Calculations on Hf(Ta) (12-fold site) in Ta-Cu compound Ta7Cu6 [R-3m] (substituted fraction x = 1/28) with r2SCAN meta-GGA yield a substitutional energy of 0.06 eV.
Calculations on Pd(Zr) in cubic V2ZrO7 [Pa-3] (substituted fraction x = 1/4) with optB88-vdW (remark: doubtful: it includes the strain energy of another functional's geometry) yield a substitutional energy of 11.13 eV.
With r2SCAN meta-GGA, we obtain for Ti(Zr) (site 1 of 2) in Al2ZnNiIr2Zr3 [Cm] (substituted fraction x = 1/9) a substitutional energy of 0.43 eV.
Calculations on In(Tl) in Ba2TlNbO6 (barium thallium niobium oxide) [I4/m] (substituted fraction x = 1/4) with r2SCAN meta-GGA yield a substitutional energy of -2.92 eV.
With MACE-MPA-0 (machine-learned potential), we obtain for In(Si) in orthorhombic ZnSiN2 [Pna2_1] (substituted fraction x = 1/8) a substitutional energy of 4.55 eV.
With r2SCAN meta-GGA, we obtain for Hf(Ti) (14-fold site) in Ti-Sn compound Ti2Sn [P6_3/mmc] (substituted fraction x = 1/24) a substitutional energy of 0.03 eV.
With SevenNet-0 (machine-learned potential), we obtain for Al substituting for Ni in CaNi2Cu4 [I4/mmm] (1 in 8) a substitutional energy of -1.13 eV.
Calculations on Ga substituting for Ge in IrGe2 [Fm-3m] (1 in 16) with rev-vdW-DF2 (remark: doubtful: it includes the strain energy of another functional's geometry) yield a substitutional energy of -0.16 eV.
Calculations on P(S) (site 2 of 4) in a sheet of ZrHf4S8Te2 (substituted fraction x = 1/24) with r2SCAN meta-GGA (remark: doubtful) yield a substitutional energy of 2.06 eV.
With DFT-LDA, we obtain for C(B) in MoB3 (molybdenum boride) [R-3m] (substituted fraction x = 1/24) (remark: doubtful: it includes the strain energy of another functional's geometry) a substitutional energy of 1.09 eV.
Calculations on Mg substituting for Ag (site 2 of 3) in Pt3Ag5 [P4/mmm] (1 in 20) with DFT (PBEsol) yield a substitutional energy of -1.39 eV.
With r2SCAN meta-GGA, we obtain for Ge(Al) (11-fold site) in δ-Al3Pd2 (substituted fraction x = 1/27) a substitutional energy of 0.96 eV.
With DFT (PBEsol), we obtain for Ti(Zr) in Zr4AuAs (zirconium gold arsenide) [P4/mcc] (substituted fraction x = 1/16) a substitutional energy of 0.47 eV.
With optB86b-vdW, we obtain for Al(Ni) (site 2 of 2) in TiWNi2Si2 (titanium tungsten nickel silicide) [P2_1/m] (substituted fraction x = 1/8) (remark: doubtful: it includes the strain energy of another functional's geometry) a substitutional energy of 1.05 eV.
With SOGGA, we obtain for C substituting for N in Ti2ZnN [P63/mmc] (1 in 8) (remark: doubtful: it includes the strain energy of another functional's geometry) a substitutional energy of 2.16 eV.
Calculations on Bi(Sb) in YZrSb (yttrium zirconium antimonide) [I4/mmm] (substituted fraction x = 1/10) with optB88-vdW (remark: doubtful: it includes the strain energy of another functional's geometry) yield a substitutional energy of 0.79 eV.
Calculations on As(N) (site 2 of 3) in In4N3P [Pm] (substituted fraction x = 1/12) with r2SCAN meta-GGA yield a substitutional energy of 0.32 eV.
With LAK, we obtain for Pb(Sn) (11-fold site) in Sr-Sn compound SrSn4 [C2/c] (substituted fraction x = 1/24) (remark: doubtful: it includes the strain energy of another functional's geometry) a substitutional energy of -0.16 eV.
Calculations on Cr(V) (site 1 of 3) in V-Ni compound V5Ni [C2/m] (substituted fraction x = 1/20) with PET-OMat-S (machine-learned potential) yield a substitutional energy of 0.22 eV.
With r2SCAN meta-GGA, we obtain for In(Ag) in Au-Ag-Sn compound AuAg2Sn [P4/mmm] (substituted fraction x = 1/16) (remark: doubtful) a substitutional energy of 0.08 eV.
With MS-B86bl, we obtain for Hg(Ga) (12-fold site) in Y7Ga3N2 (yttrium gallium nitride) [P2/m] (substituted fraction x = 1/6) (remark: doubtful: it includes the strain energy of another functional's geometry) a substitutional energy of -0.13 eV.
Calculations on As(Sb) (site 2 of 3) in Ba2Rh3PdSb4 (barium rhodium palladium antimonide) [C222] (substituted fraction x = 1/12) with r2SCAN+D3(BJ)-ATM (remark: doubtful: it includes the strain energy of another functional's geometry) yield a substitutional energy of 0.05 eV.
With HSE06 hybrid DFT, we obtain for Cu on the B site (6-fold site) in MgB4 [Pnma, no. 62] (1/32 substitution) a substitutional energy of 3.34 eV.
Calculations on Sb(S) (site 3 of 3) in MoWS3Se [Pmc2_1] (substituted fraction x = 1/12) with rVV10 yield a substitutional energy of 2.57 eV.